| compound | case | functional | remark | result |
|---|---|---|---|---|
| bare AlN(10-10) | recoil ejection of Al from the surface, kick 50° from the outward normal at a random open azimuth to the Al atom, which has 3 Al-N bonds to the surface and lies 0.21 Å below the highest atom, 0.93 nm² cell at 0 K | r²SCAN | not checked against measurements | ΔE for removal of neutral Al to infinity (all atoms frozen) 11.73 eV |
| pristine amorphous InGaZnO<sub>4</sub> surface | recoil ejection of O from the surface, kick along the outward normal to the O atom, which has 2 O-Ga bonds to the surface and lies 0.38 Å below the highest atom, 1.16 nm² cell at 0 K | HSE06 on r2SCAN geometries | not checked against measurements; a learned potential made the glass | ΔE for removal of neutral O to infinity (all atoms frozen) 6.14 eV |
| aminated monoclinic HfO2(001), with 3.8 bridging NH2 and 3.8 bridging OH per nm² | recoil ejection of O from the surface, kick along the outward normal to the O atom, which has 2 O-Hf bonds to the surface and lies 1.25 Å below the highest atom, 1.06 nm² cell at 0 K | r2SCAN+rVV10 on r2SCAN geometries | not checked against measurements | ΔE for removal of neutral O to infinity (all atoms frozen) 9.72 eV |
| fluorinated alpha-Al<sub>2</sub>O<sub>3</sub> (0001) with 15.3 bridge-bonded F/nm² | recoil ejection of F from the surface, kick 25° from the outward normal at a random open azimuth to the F atom, which has 2 F-Al bonds to the surface and is outermost, 1.37 nm² cell at 0 K | HSE06 on r2SCAN geometries | not checked against measurements | ΔE for removal of neutral F to infinity (all atoms frozen) 7.55 eV |
| rearranged form of fluorinated wurtzite ZnO(10-10), with F | recoil ejection of O from the surface, kick 25° from the outward normal at a random open azimuth to the O atom, which has 3 O-Zn bonds to the surface and lies 1.73 Å below the highest atom, 1.34 nm² cell at 0 K | r2SCAN+rVV10 on r2SCAN geometries | not checked against measurements | ΔE for removal of neutral O to infinity (all atoms frozen) 6.77 eV |
| (111)-oriented copper with 4.6 × 10¹⁴ hydrogen atoms/cm² added to its bare surface | recoil ejection of Cu from the surface, kick along the outward normal to the Cu atom, which has 9 Cu-Cu and 2 Cu-H bonds to the surface and lies 0.91 Å below the highest atom, 0.66 nm² cell at 0 K | RPBE on r2SCAN geometries | the same calculation in r2SCAN missed its lab check on differences between elements' cohesive energies | ΔE for removal of neutral Cu to infinity (all atoms frozen) 3.78 eV |
| Si0.5Ge0.5(100)-(2×1), with one H on each dimer atom | recoil ejection of Si from the surface, kick along the outward normal to the Si atom, which has 3 Si-Ge and 1 Si-Si bonds to the surface and lies 2.69 Å below the highest atom, 1.22 nm² cell at 0 K | r²SCAN | not checked against measurements | ΔE for removal of neutral Si to infinity (all atoms frozen) 8.53 eV |
| hydroxylated anatase TiO2(001), with 4.7 terminal OH per nm² | recoil ejection of Ti(OH) from the surface, kick along the outward normal to the group Ti(OH) as a whole, which has 4 Ti-O bonds to the surface and whose Ti lies 2.25 Å below the highest atom, 1.28 nm² cell at 0 K | HSE06 on r2SCAN geometries | not checked against measurements | energy to remove a neutral Ti(OH) fragment to infinity without any relaxation 16.90 eV |
| initially bare MgO(100), then modified (O replaced by 2 F: 5.7 per nm²) | recoil ejection of Mg from the surface, kick along the outward normal to the Mg atom, which has 1 Mg-O and 4 Mg-F bonds to the surface and lies 0.16 Å below the highest atom, 1.41 nm² cell at 0 K | RPBE on r2SCAN geometries | not checked against measurements | ΔE for removal of neutral Mg to infinity (all atoms frozen) 10.08 eV |
| monolayer of MoS2, then modified (S replaced by 2 O: 5.7 per nm²) | recoil ejection of Mo from the surface, kick along the outward normal to the Mo atom, which has 3 Mo-S and 3 Mo-O bonds to the surface and lies 3.67 Å below the highest atom, 1.40 nm² cell at 0 K | r²SCAN | not checked against measurements | ΔE for removal of neutral Mo to infinity (all atoms frozen) 13.15 eV |
| initially bare Ge(100), with buckled dimers (p(2×2)), then modified (added F: 9.4 per nm²) | recoil ejection of F from the surface, kick along the outward normal to the F atom, which has 1 F-Ge bond to the surface and is outermost, 1.28 nm² cell at 0 K | RPBE on r2SCAN geometries | the same calculation in r2SCAN missed its lab check on differences between elements' cohesive energies | ΔE for removal of neutral F to infinity (all atoms frozen) 4.66 eV |
| (110)-oriented aluminum with 2.2 × 10¹⁴ fluorine atoms/cm² added to its bare surface | recoil ejection of F from the surface, kick along the outward normal to the F atom, which has 1 F-Al bond to the surface and is outermost, 0.90 nm² cell at 0 K | r2SCAN+rVV10 on r2SCAN geometries | the same calculation in r2SCAN missed its lab check on differences between elements' cohesive energies | ΔE for removal of neutral F to infinity (all atoms frozen) 5.51 eV |